AlAu2GaS4(101) (I-4); r²SCAN (remark: perhaps lowered by a distortion); E_surf: 0.17 J/m^2
K2O3Zr(010) (Pnma); r²SCAN; E_surf: 0.49 J/m^2
AsBa4S2(011) (Cmcm); r²SCAN; E_surf: 0.43 J/m^2
δ′-NTi2(100); r²SCAN; E_surf: 2.04 J/m^2
Se4TeZn5(130) (I-4); r2SCAN+rVV10; E_surf: 0.67 J/m^2
Re2Ti(103) (I4/mmm); r²SCAN; E_surf: 3.18 J/m^2
BiLaSn(131) (Cmcm); r2SCAN+rVV10; E_surf: 0.90 J/m^2
Co2Mn5(11-20) (R-3m); r²SCAN; E_surf: 2.05 J/m^2
AuNiSn(212) (Pnma), non-spin-polarized; r²SCAN; E_surf: 1.08 J/m^2
CdSnSb2 (I-42d), (110) surface; r²SCAN; E_surf: 0.45 J/m^2
Al2Be3O18Si6 beryl(0001); r²SCAN (remark: may be polar); E_surf: 4.40 J/m^2
BaMgO2(11-21) (P3121); r²SCAN; E_surf: 1.09 J/m^2
Ni2TaTe2(001) (Pnma), non-spin-polarized; r2SCAN+rVV10; E_surf: 0.19 J/m^2
Ir3Si2 (P-6m2), (11-24) surface; r²SCAN (remark: perhaps lowered by a distortion); E_surf: 0.82 J/m^2
CoS4Ti2(201) (C2/m); r²SCAN; E_surf: 0.56 J/m^2
AlFeH6Li(10-12) (P63), non-spin-polarized; r²SCAN (remark: perhaps lowered by a distortion); E_surf: 0.79 J/m^2
CRe2(10-13) (P63/mmc); r²SCAN; E_surf: 3.96 J/m^2
Fe5Ge (P-3m1), (0001) surface; r²SCAN; E_surf: 1.95 J/m^2
GeNSc2(10-10) (P63/mmc); r2SCAN+rVV10; E_surf: 1.47 J/m^2
Ca3Mg2Ni13(10-14) (R-3m); r²SCAN; E_surf: 1.58 J/m^2
AlCuTa(010) (Amm2); r²SCAN; E_surf: 2.29 J/m^2
Fe6Ga(11-1) (C2/m); r²SCAN; E_surf: 2.33 J/m^2
B4Fe2Mn(112) (Immm); r2SCAN+rVV10; E_surf: 2.31 J/m^2
O2TeY2(103) (I4/mmm); r²SCAN; E_surf: 0.80 J/m^2